{"formula": "clean GaN(10-10)", "case": "surface Ga atom (bonded to 3 N, and to S of the adsorbate; 0.1 Å above the adsorbate-free surface's top heavy atom) beside reacted EtSH (split into C2H5S (on Ga) and H (on N)), coverage 1.01 per nm²", "xc": "r²SCAN+rVV10", "remark": "other products may be lower", "shortest bond length Ga-N [Å]": 1.95, "longest bond length Ga-N [Å]": 1.97, "bond length Ga-S (to the adsorbate) [Å]": 2.23}